[r2SCAN+rVV10] orthorhombic (Pca2_1) Hf0.5Zr0.5O2(001) ferroelectric capacitor with Ti-terminated TiN(111) electrodes at zero bias, 4 cation planes thick, ordered alloy, rock-salt TiN strained to fit the film, abrupt single-domain model, polarization counted from cubic fluorite, polarity named as it started, planes counted from the interface that the polarization points away from (remark: not checked against measurements; the film didn't stay uniform, so its phase and any polarization are only the starting ones): out-of-plane polar shift between the cation and anion sublattices at cation layer 2 = 0.20 Å, out-of-plane polar shift between the cation and anion sublattices at cation layer 3 = 0.14 Å